crystal  symmetry  system  theory  remark  overall reaction energy per removed atom [eV]
β-ZrF₄(100) slab with one ZrF₄ unit added  -  reaction Zr* + 4 F* + 2 SiI4(g) → ZrF2I2(g) + 2 SiFI3(g) at the added Zr atom (originally bonded to 6 F), 1.54 nm² surface cell  r²SCAN+rVV10  this method missed its lab check on which materials etch  1.50
F-terminated m-ZrO₂(1̄11) (18.0 F nm⁻²)  -  reaction Zr* + 4 F* + 3 HNMe2(g) → Zr vacancy + ZrF(NMe2)3(g) + 3 HF(g) at a top Zr atom (originally bonded to 6 F; already out on the surface, 6.4 Å from its lattice site), with surface reconstruction, 1.33 nm² surface cell  rev-vdW-DF2//r²SCAN+rVV10  r2SCAN+rVV10 missed its lab check on which materials etch; the last uptake includes an O atom's return to its site; the surface has many rebuilt forms, and lower ones may exist; the surface is metastable, as it has a lower form  5.41
bulk crystalline PdCl₂  Pnnm  etch reaction PdCl2(s) + 2 H(Me2amd)(g) → Pd(Me2amd)2(g) + 2 HCl(g) (Me2amd = N,N'-dimethylacetamidinate)  HSE06-D3(BJ)//r²SCAN+rVV10  only r2SCAN+rVV10 has a lab check's verdict  2.27
bulk crystalline MgF₂  P42/mnm  etch reaction MgF2(s) + 2 Hdmae(g) → Mg(dmae)2(g) + 2 HF(g) (dmae = 2-dimethylaminoethoxide)  r²SCAN+rVV10  -  4.20
bulk crystalline CuCl  F-43m  etch reaction CuCl(s) + 2 NH3(g) → CuCl(NH3)2(g)  rev-vdW-DF2//r²SCAN+rVV10  only r2SCAN+rVV10 has a lab check's verdict  0.13
InF₃ surface with (011̄2) orientation  -  reaction In* + 3 F* + 2 CH3SH(g) → In vacancy + InF(SCH3)2(g) + 2 HF(g) at a top In atom (originally bonded to 6 F), 1.17 nm² surface cell  rev-vdW-DF2//r²SCAN+rVV10  r2SCAN+rVV10 missed its lab check on which materials etch  3.42
β-ZrF₄(100) slab with one ZrF₄ unit added  -  reaction Zr* + 4 F* + 3 Htfac(g) → ZrF(tfac)3(g) + 3 HF(g) (tfac = trifluoroacetylacetonate) at the added Zr atom (originally bonded to 6 F), 1.54 nm² surface cell  r²SCAN+rVV10  this method missed its lab check on which materials etch  1.70
CdF₂ surface with (111) orientation  -  reaction Cd* + 2 F* + CH3OH(g) → Cd vacancy + CdF(OCH3)(g) + HF(g) at a top Cd atom (originally bonded to 7 F), 1.50 nm² surface cell  rev-vdW-DF2//r²SCAN+rVV10  r2SCAN+rVV10 missed its lab check on which materials etch  4.13
NiF₂ surface with (110) orientation  -  reaction Ni* + 2 F* + 2 pyridine(g) → Ni vacancy + NiF2(py)2(g) (py = pyridine) at a top Ni atom (originally bonded to 5 F), 1.20 nm² surface cell  RPBE//r²SCAN+rVV10  not checked against measurements; a structure isn't fully relaxed; another spin state is close in energy  0.73
bulk crystalline BaF₂  Fm-3m  etch reaction BaF2(s) + 2 HCl(g) → BaCl2(g) + 2 HF(g)  HSE06-D3(BJ)//r²SCAN+rVV10  only r2SCAN+rVV10 has a lab check's verdict  3.41
ScF3(100) at its sixfold site  -  reaction Sc* + 3 F* + 2 HNMe2(g) → Sc vacancy + ScF(NMe2)2(g) + 2 HF(g) at a top Sc atom (originally bonded to 6 F), 1.62 nm² cell  HSE06-D3(BJ)//r²SCAN+rVV10  r2SCAN+rVV10 missed its lab check on which materials etch; includes a rearrangement of the surface; the vacancy's form may be peculiar to r2SCAN+rVV10  7.56
Fe(110) slab with an adatom  -  reaction Fe* + 2 CH3COOH(g) → Fe(CH3COO)2(g) + H2(g) at the added Fe atom (originally bonded to 4 Fe), 1.44 nm² surface cell  r²SCAN+rVV10  not checked against measurements; its electronic state is in doubt  0.32